Computed values

orthorhombic ZrMnCu₂S₄ in Fmm2
functional: HSE06 hybrid DFT
average volume per atom: 20.9 Å3/atom

monoclinic AuPtBa₄ in C2/m
functional: r2SCAN meta-GGA
average volume per atom: 48.2 Å3/atom